First-principles data

CaMg4Rh (Pmma) | r²SCAN (remark: metallic, and in good metals electrons carry most of the heat) | B/G ratio 1.90 | longitudinal elastic wave velocity (vl) 5.03 km/s | shear-wave speed cs 2.80 km/s | average acoustic velocity 3.12 km/s | T_Debye 326 K | amorphous limit of the lattice thermal conductivity 0.73 W/(m·K)
C22H28Cl6O9 (R3m) | r2SCAN+rVV10 | mean C Bader volume 7.9 Å^3 | mean H Bader volume 5.5 Å^3 | mean O Bader volume 15.4 Å^3 | mean Cl Bader volume 29.9 Å^3
HfNi5 (P6/mmm) | r²SCAN | volume per atom 12.3 Å³ per atom
Ba2Mg4In3Ga (P-4m2) | r²SCAN | worst-axis resistivity scaling figure of merit ρ0 × λ 21.8 ×10⁻¹⁶ Ω m²
Ca2TaMoO6 (C2/m) | r2SCAN+U shifted to the HSE06 gap | static refractive index n(0) 2.23 | optical dielectric constant 4.95 | index of refraction at 589 nm 2.35 | birefringence Δn at long wavelengths 0.029 | birefringence Δn at 589 nm 0.048 | energy at which direct absorption first reaches 1 per micrometre 2.99 eV
SrEuAsBr (R3m) | HSE | calculated smallest valence-to-conduction band separation at the same k-point 1.46 eV
La3Cu2B2N3 (I4/mmm) | r²SCAN | incompressibility 137 GPa
K2Th(AsO4)2 (P21/c) | r²SCAN | C46 2.1 GPa
La2RuAu (P2/m) | r²SCAN | density of states at the Fermi level 0.52 per eV per atom
BaBO2(OH) (P21/c) | r²SCAN | Ba 5p orbital occupancy per atom 5.9 | mean energy of the filled barium 5p states measured from the valence band edge -10.45 eV | H 1s orbital occupancy per atom 0.4 | mean energy of the filled hydrogen 1s states measured from the valence band edge -6.78 eV | B 2p orbital occupancy per atom 1.1 | mean energy of the filled boron 2p states measured from the valence band edge -3.96 eV
Ca2Rh2In (C2/c) | r²SCAN | ratio of absorption cross-section to particle volume for a small sphere suspended in water at wavelengths of 400 to 700 nm 18 μm²/μm³ | ratio of absorption cross-section to particle volume for a small sphere suspended in water at wavelengths of 700 to 1350 nm 6.2 μm²/μm³
Ta6O (C2/m) | r²SCAN | worst-axis resistivity scaling figure of merit ρ0 × λ 23.5 ×10⁻¹⁶ Ω m²
La2Pd3Zn4Ga (P-4m2) | r²SCAN | mean La Bader volume 22.5 Å^3 | mean Pd Bader volume 22.6 Å^3 | mean Zn Bader volume 15.7 Å^3 | mean Ga Bader volume 18.7 Å^3
Fe3O2F2 (Pmma) | r2SCAN+U | hole effective mass along the b axis 9.5 m_0 | a-axis hole effective mass 13 m_0
BaAs2Se4 (Cc) | r2SCAN+rVV10 | conduction-band effective mass 1.50 m_0
Zr3Ni4Si4 (Immm) | r²SCAN | nearest-neighbour Ni–Si distance 2.34 Å | nearest-neighbour Zr–Si distance 2.71 Å | nearest-neighbour Zr–Ni distance 2.79 Å